Computed values

YGaAl2N4 (space group P-42m) (+5.4% shear strain between [110] and [001]) was studied in revPBE, where its electron effective mass m* equals 0.24 m_e.
Within PBE, a 2D slab of InSbSe2Te is found to have an electron effective mass m* of 0.26 m_e.